TiNb5In2 (I4/mmm)
functional: PET-OMAD-S (machine-learned potential)
bulk modulus B0: 134 GPa

BaCd2AgSi (I4mm)
functional: SOGGA
formation energy from the elements: -0.3 eV atom⁻¹